Simulation summary

Ta₅Ru₆Ni (Immm), neutral nickel-on-ruthenium antisite (next to 1 Ni, 5 Ru and 7 Ta), 24-atom simulation cell, with respect to the elemental phases; SOGGA (remark: doubtful: it includes the strain energy of another functional's geometry); defect formation energy 0.55 eV
NiAs-type titanium monosulfide, indium substitutional on titanium, site fraction 1/18; DFT (LDA) (remark: doubtful: it includes the strain energy of another functional's geometry); substitution energy E_sub 4.69 eV
PdIn (Pm-3m), hafnium substitutional on indium, site fraction 1/16; DFT (r2SCAN); lattice parameter a 3.270 angstrom; mean distance between the dopant and its 8 nearest neighbours 2.774 angstrom; relative variation of the volume per atom 0.373 %
Ta₂V₂Cr₇WMo₄ (I-42m); MACE-MPA-0 (machine-learned potential); average volume per atom 14.2 Å³ per atom
epsilon-Fe2N-type ditungsten carbide, (11-20) surface, 10.4 Å slab; DFT-PBEsol; work function Φ 3.91 eV [measured: W2C (phase not stated): work function = 4.58 eV (Richardson value, A = 190 A/cm2K2, thermionic emission)]
MgCdSSe (Pm), (0 1 0) surface, 10.4 Å slab; mBEEF (remark: doubtful: it includes the strain energy of another functional's geometry); surface energy γ 0.45 J/m2
TiSn2PtSe8 (P1), neutral Sn-on-Se antisite (site 3 of 8), 24-atom cell; rev-vdW-DF2; mean density of states in a window of roughly ±0.4 eV centred on EF 0.304 states/eV per atom
SrSi₇P₁₀ (P1), tellurium substitutional on phosphorus (site 10 of 10), with 5% tellurium; DFT (r2SCAN); lattice parameter a 6.176 angstrom; cell length b 8.194 angstrom; lattice constant c 8.261 angstrom; mean distance between the dopant and its 3 nearest neighbours 2.600 angstrom; relative variation of the volume per atom 1.625 %
La₄AgZn₃ (P4/mmm), scandium substitutional on lanthanum (next to 4 Ag, 6 La and 4 Zn), site fraction 1/16; PET-OMat-S (machine-learned potential); substitution energy E_sub 0.14 eV
Sr₂Zn₃InAl₄ (P-4m2), neutral zinc vacancy defect (4-fold site), 30-atom simulation cell, with respect to the elemental phases; PET-OMat-S (machine-learned potential); defect formation energy 1.05 eV
La₂NiSn₄ (Amm2), (1 1 0) surface, 8.0 Å slab; DFT-PBEsol; work function Φ 3.62 eV
SrCu4Sn2 (I4/mcm), (101) surface, 14.0 Å film; hybrid DFT (HSE06); mean density of states in a window of roughly ±0.2 eV centred on EF 0.284 states/eV per atom
Ta₄VMn₅ (P4/mmm), (1 0 1) surface, 8.8 Å slab; hybrid DFT (HSE06); mean density of states in a window of roughly ±0.2 eV centred on EF 0.309 states/eV per atom
In2GaP2As (Pm), neutral P vacancy (site 4 of 4), 24-atom cell; DFT (r2SCAN); theoretical ε(lowest unoccupied) − ε(highest occupied) 0.000 eV
NaBH₃ (P-1); hybrid DFT (HSE06); theoretical smallest direct gap 6.040 eV
MgVO₃ (Cmcm), bismuth substitutional on vanadium, site fraction 1/8; r2SCAN+rVV10; substitution energy E_sub 5.00 eV
MgSc₂B₆ (P6/mmm), (10-10) surface, 18.6 Å slab; DFT (r2SCAN); average nearest-neighbour interatomic distance 1.993 angstrom; vertical distance between the film's topmost and bottommost nuclei 17.36 angstrom; separation of the closest pair of atoms 1.598 angstrom
GaGeSb (P-3m1), neutral germanium vacancy defect, simulation box of 24 atoms; MS-B86bl; mean density of states in a window of roughly ±0.4 eV centred on EF 0.276 states/eV per atom
C49 zirconium disilicide, (1 0 0) surface, 5.5 Å slab; PET-OMAD-S (machine-learned potential); surface energy γ 2.03 J/m2
BaTiNiAs2 (I-4m2), neutral Ni-on-Ti antisite, 25-atom cell; DFT (LDA) (remark: doubtful); total magnetic moment per cell 0.309 μ_B; largest atomic spin magnetic moment 0.068 μ_B
Sc₄CuC₂Sb (P-6m2), gallium substitutional on antimony, site fraction 1/4; PET-OMAD-S (machine-learned potential); substitution energy E_sub 0.35 eV
Ta₂NbAl₉ (I4/mmm), iron substitutional on aluminum (site 4 of 4), site fraction 1/36; DFT-PBEsol; substitution energy E_sub 1.28 eV
AgAlO2 (I-42d); evGW@r2SCAN; theoretical band gap Eg 2.99 eV [measured: AgAlO2 (β, cristobalite type): band gap = 2.95 eV]
Ti₆Sn₂O (Fm-3m), (1 1 1) surface, 9.5 Å slab; DFT (r2SCAN); work function Φ 4.27 eV
Sr₂Ag₂Ga (C2/c), (0 1 0) surface, 12.1 Å slab; DFT-PBEsol; mean density of states in a window of roughly ±0.2 eV centred on EF 0.695 states/eV per atom
Ta4Ru5Zn (P4/mmm), (110) surface, 4.5 Å film; HSE12; theoretical band gap Eg 0.00 eV
half-Heusler HfPtPb, (1 1 0) surface, 4.5 Å slab; r2SCAN+SOC (remark: doubtful: it includes the strain energy of another functional's geometry); surface energy γ 1.43 J/m2
BaRhPt₂Ga₄ (R-3m); DFT-PBEsol; average volume per atom 18.7 Å³ per atom
Ba2RuFeO6 (Fm-3m), N substituting for O, 1 in 24; DFT-PBEsol (remark: not the ground state; doubtful); mean density of states in a window of roughly ±0.4 eV centred on EF 0.462 states/eV per atom; spin polarisation of the electronic states near the Fermi level 41.93 %; largest atomic spin magnetic moment 3.560 μ_B
Sc₃PdO, film with its surfaces parallel to the (100) planes, slab thickness of about 9 Å, surface indexed in the ordered cell; HSEsol+SOC; theoretical band gap Eg 0.00 eV
BaScCuTe₃ (Cmcm), lanthanum substitutional on barium, site fraction 1/6; hybrid DFT (HSE06) (remark: doubtful: it includes the strain energy of another functional's geometry); substitution energy E_sub 0.92 eV
Cu4Ga3AlO8 (P2/m), In substituting for Ga (site 2 of 3), 1 in 6; r2SCAN0; theoretical widest band gap in the vicinity of the Fermi level 3.755 eV; theoretical ε(lowest unoccupied) − ε(highest occupied) 3.755 eV